Calculations on C7BrF4N in Pna21 (at 4 GPa) with revM11 yield a calculated smallest valence-to-conduction band gap at the same k-point of 8.981 eV.
Calculations on CaLiBi in P4/nmm, #129 with HSE06 yield a calculated smallest valence-to-conduction band gap at the same k-point of 1.393 eV.
Calculations on ScInS2 in R3m, #160 (pressure: 1 GPa) with M06-SX yield a calculated smallest valence-to-conduction band gap at the same k-point of 2.391 eV.
With r²SCAN+rVV10, we obtain for CO2 in Pa-3, #205 a calculated smallest valence-to-conduction band gap at the same k-point of 7.436 eV.